Compound & Functional & Remark & Result \\
\hline
Ta(CH$_{3}$O)$_{5}$ + Si$_{2}$H$_{6}$ → Ta(CH$_{3}$O)$_{4}$(SiH$_{3}$) + SiH$_{3}$OCH$_{3}$ (silylation, gas phase) & PW6B95-D3(BJ)//ωB97X-D3(BJ) & not checked against measurements & enthalpy barrier at 298 K with respect to the free reactants on the singlet potential energy surface 65.5 kJ mol⁻¹ \\
SiH(CH$_{2}$CH$_{3}$)(CH$_{3}$)$_{2}$ + Zn(C$_{2}$H$_{5}$)$_{2}$ → SiH(CH$_{2}$CH$_{3}$)$_{2}$(CH$_{3}$) + Zn(C$_{2}$H$_{5}$)(CH$_{3}$) (gas-phase ligand exchange) & r2SCAN-D4//ωB97X-D3(BJ) & not checked against measurements & enthalpy barrier at 298 K with respect to the free reactants on the singlet potential energy surface 172.2 kJ mol⁻¹ \\
the gas-phase abstraction B(CH3)3 + OH → B(CH2)(CH3)2 + H2O & PBE0-D3(BJ)//ωB97X-D3(BJ) & the same calculation in ωB97M-V missed its lab check on activation energies & ΔH‡(298 K) relative to separated reactants on the doublet surface -13.4 kJ mol⁻¹ \\
formation of OsO$_{3}$(SiH$_{2}$ClO)Cl from OsO$_{4}$ and SiH$_{2}$Cl$_{2}$ via gas-phase addition & CCSD(T)//ωB97X-D3(BJ) & not checked against measurements; its basis overbinds saddles with such heavy atoms, so the barrier is probably too low & enthalpy barrier at 298 K with respect to the free reactants on the singlet potential energy surface 106.0 kJ mol⁻¹ \\